{"compound": "HfPd6In", "space_group": "P4/mmm", "system": "neutral Pd-on-Hf antisite, 32-atom cell, from the pure elements", "method": "r2SCAN", "formation energy [eV]": 4.08}
{"compound": "BiF5Sr", "space_group": "C2/c, no. 15", "method": "SevenNet-l3i5 (machine-learned potential)", "remark": "without LO-TO splitting", "highest zone-center phonon [cm-1]": 426}